Computed values

| Crystal | Symmetry | Case | Theory | Remark | Result |
|---|---|---|---|---|---|
| ScAlN2 | P4/mmm | +3.6% biaxial strain in the (001) plane, other dimensions held | DFT (r2SCAN) | - | strain energy 38.99 meV atom⁻¹; average in-plane normal stress (+ tensile, − compressive) 15.98 GPa |
| ordered Mg0.4Zn0.6S0.2Te0.8 | R3m | +1% biaxial strain parallel to (11-20) | MACE-MPA-0+D3(BJ) (machine-learned potential) | - | strain energy 1.475 meV atom⁻¹; average in-plane normal stress (+ tensile, − compressive) 0.836 GPa |
| cobalt germanide (CoGe2) | Cmce | -1.5% biaxial strain parallel to (001) | PET-OMat-S (machine-learned potential) | - | strain energy 4.519 meV atom⁻¹; average in-plane normal stress (+ tensile, − compressive) -3.436 GPa |
| RbBrF2 | P6_3/mmc | +2% biaxial strain parallel to (0001) | SevenNet-0 (machine-learned potential) | - | strain energy 1.269 meV atom⁻¹; average in-plane normal stress (+ tensile, − compressive) 0.356 GPa |
| scheelite-type MoBaO4 | I4_1/a | +1.5% biaxial strain parallel to (001) | PET-OMat-S (machine-learned potential) | - | strain energy 2.155 meV atom⁻¹; average in-plane normal stress (+ tensile, − compressive) 1.288 GPa |
| CaCuTeF | P4/nmm | +1.5% biaxial strain in the (001) plane, other dimensions held | LAK | - | strain energy 2.560 meV atom⁻¹; average in-plane normal stress (+ tensile, − compressive) 1.780 GPa |
| cubic CaZrF6 | Fm-3m | +1.6% biaxial strain in the (001) plane | MACE-MPA-0 (machine-learned potential) | - | strain energy 4.167 meV atom⁻¹; average in-plane normal stress (+ tensile, − compressive) 1.969 GPa |
| Ge2Si | Imm2 | -4.5% uniaxial deformation along [001] | optB88-vdW | - | strain energy 13.48 meV atom⁻¹; uniaxial stress (+ tensile, − compressive) -3.976 GPa |
| PtTiS3Se | P3m1 | +1.6% biaxial strain parallel to (0001) | r2SCAN+D3(BJ) | - | strain energy 5.559 meV atom⁻¹; average in-plane normal stress (+ tensile, − compressive) 2.743 GPa |
| NaGeO6I | P312 | -2% biaxial strain parallel to (0001) | PET-OMat-S (machine-learned potential) | - | strain energy 10.00 meV atom⁻¹; average in-plane normal stress (+ tensile, − compressive) -6.212 GPa |
| BrCl | Cmcm | -1% biaxial strain in the (100) plane | PBEsol+D4 | doubtful: it relaxed to a cell whose proportions differ from the given one's by over 8% | strain energy 0.621 meV atom⁻¹; average in-plane normal stress (+ tensile, − compressive) -0.355 GPa |
| stannite ZnCu2GeSe4 | - | +2% biaxial strain parallel to (001) | DFT (r2SCAN) | - | strain energy 4.238 meV atom⁻¹; average in-plane normal stress (+ tensile, − compressive) 1.530 GPa |
| B2 FeCo | Pm-3m | -3% biaxial strain parallel to (111) | EAM (force field) | - | strain energy 27.59 meV atom⁻¹; average in-plane normal stress (+ tensile, − compressive) -13.49 GPa |
| MoNiAl2 | Fm-3m | +3% biaxial strain in the (001) plane | HSE03 | doubtful | strain energy 19.65 meV atom⁻¹ |
| hexagonal TiZnO3 | - | uniaxially strained by +2.25% along [0001], zero transverse strain | DFT-PBEsol | - | strain energy 4.077 meV atom⁻¹; uniaxial stress (+ tensile, − compressive) 5.599 GPa |
| intermetallic Ni5Al3 | Cmmm | +2% biaxial strain parallel to (010) | CHGNet 0.3.0 (machine-learned potential) | doubtful: it relaxed to a cell whose proportions differ from the given one's by over 8% | strain energy 5.203 meV atom⁻¹; average in-plane normal stress (+ tensile, − compressive) 3.225 GPa |
| B3N2P | I-4m2 | +1.5% (110) biaxial strain, out-of-plane dimension fixed | DFT (r2SCAN) | - | strain energy 7.051 meV atom⁻¹; average in-plane normal stress (+ tensile, − compressive) 10.05 GPa |
| sodium terbium oxide (NaTbO2) | I4_1/amd | -1% biaxial strain parallel to (001) | PET-OMat-S (machine-learned potential) | - | strain energy 1.951 meV atom⁻¹; average in-plane normal stress (+ tensile, − compressive) -2.224 GPa |
| K2CaCdSb2 | P-4m2 | -1.2% uniaxial strain along [100] | DFT-PBEsol | - | strain energy 0.655 meV atom⁻¹; uniaxial stress (+ tensile, − compressive) -0.522 GPa |
| chloromagnesite (MgCl2) | - | strained +1.8% in shear between [1-100] and [11-20] | rVV10 | - | strain energy 0.595 meV atom⁻¹; τ 0.474 GPa |
| stishovite (SiO2) | P42/mnm | -2% uniaxial strain along [100] | PET-OMAD-S+D3(BJ) (machine-learned potential) | - | strain energy 3.186 meV atom⁻¹; uniaxial stress (+ tensile, − compressive) -6.934 GPa |
| SnHgCu2Se2Te2 | Fmm2 | +0.5% uniaxial deformation along [010] | SevenNet-0 (machine-learned potential) | - | strain energy 0.062 meV atom⁻¹; uniaxial stress (+ tensile, − compressive) 0.134 GPa |
| rhombohedral graphite (C) | R-3m | strained +1.12% in shear between [1-100] and [11-20] | rVV10 | - | strain energy 1.504 meV atom⁻¹; τ 4.825 GPa |
| hexagonal GaN | - | uniaxially strained by +2.4% along [1-100], zero transverse strain | GFN1-xTB (tight binding) | - | strain energy 3.963 meV atom⁻¹; uniaxial stress (+ tensile, − compressive) 4.002 GPa |